| Compound | Symmetry | Method | Result |
|---|---|---|---|
| Cu2CdGeTeSe3 | Cm | r2SCAN+rVV10 | elastic stiffness C11 105 GPa; elastic stiffness C12 35.4 GPa; elastic stiffness C13 52.9 GPa; elastic stiffness C22 103 GPa; elastic stiffness C23 54.2 GPa; elastic stiffness C33 78.7 GPa |
| C4H5O2N3 | P21 | r2SCAN+rVV10 shifted to the HSE06 gap | n (λ = 589 nm, E at 28° to a) 1.69; refractive index n along [010] at λ = 589 nm 1.76; principal refractive index at 589 nm (axis inclined 27° to c) 1.94 |
| monoclinic TaScCa2N4 | P2/m | r²SCAN | conduction-band effective mass 0.30 m0 |
| orthorhombic CrFeMg14O16 | Pmmm | r2SCAN+U | conduction-band effective mass 32.00 m0 |